{"compound": "KAsF6", "space_group": "C2/m", "system": "(010) surface, 15.4 Å film", "method": "r²SCAN+D4", "E_vac − E_CBM [eV]": 3.4}
{"compound": "Fr5AuBr4", "space_group": "I4/mmm", "system": "(100) surface, 10.3 Å film", "method": "HSE06", "E_vac − E_CBM [eV]": 1.5}
{"compound": "Na1 Se1(11-20) surface", "space_group": "P6₃/mmc", "system": "film thickness 11.6 Å", "method": "HISS", "E_vac − E_CBM [eV]": 3.2}
{"compound": "SrCuInSe3", "space_group": "P21/m", "system": "(010) surface, 10.1 Å film", "method": "r²SCAN+D3(BJ)-ATM", "E_vac − E_CBM [eV]": 3.8}
{"compound": "Ge1 N2 Sr1(110) surface", "space_group": "I-42d", "system": "film thickness 6.0 Å", "method": "r2SCAN", "E_vac − E_CBM [eV]": 2.1}
{"compound": "Ag2 Se3 Si1(010) surface", "space_group": "P2₁/c", "system": "film thickness 3.4 Å", "method": "r²SCAN+rVV10", "E_vac − E_CBM [eV]": 3.5}
{"compound": "H3 Rb1 Si1(001) surface", "space_group": "P2₁/m", "system": "film thickness 13.2 Å", "method": "TASK", "E_vac − E_CBM [eV]": 1.1}
{"compound": "β-TeI", "space_group": "C2/m", "system": "sheet, 1 layer", "method": "rev-vdW-DF2", "E_vac − E_CBM [eV]": 4.9}
{"compound": "As3 Ga1 In3 N1(010) surface", "space_group": "Cm", "system": "film thickness 4.0 Å", "method": "HSE12s", "E_vac − E_CBM [eV]": 3.5}
{"compound": "Li₂WO₄-IV(100) surface", "system": "film thickness 9.8 Å", "method": "r²SCAN+D3(BJ)", "E_vac − E_CBM [eV]": 1.7}
{"compound": "O2 Sr1(100) surface", "space_group": "Cmcm", "system": "film thickness 10.3 Å", "method": "r2SCAN", "E_vac − E_CBM [eV]": 1.3}
{"compound": "Mg2 O3 Zn1(100) surface", "space_group": "Cmc2₁", "system": "film thickness 4.9 Å", "method": "HSE06", "E_vac − E_CBM [eV]": 2.4}